DFT results

TaSeS (Pm)
functional: vdW-DF-cx
remark: doubtful: it includes the strain energy of another functional's geometry
mixing energy relative to TaSe2 and TaS2 in the R3m structure: -2.322 meV atom⁻¹